Computed values

A (100) slab of VCr7 (#139) (film thickness 6.0 Å) was studied in HSE06 (remark: doubtful: it includes the strain energy of another functional's geometry), where its surface energy σ equals 3.84 J/m².